Simulation summary

| Formula | Space group | Case | Method | Bader charge of Ag [e] | Magnetic moment of Ag [μB] | Relaxation volume [Å³] | Shortest Ag-Mo distance [Å] | Shortest Ag-N distance [Å] |
|---|---|---|---|---|---|---|---|---|
| MoN | Pnma | Ag on N's site | r2SCAN | -0.58 | 0.0 | 14.5 | 2.43 | 2.83 |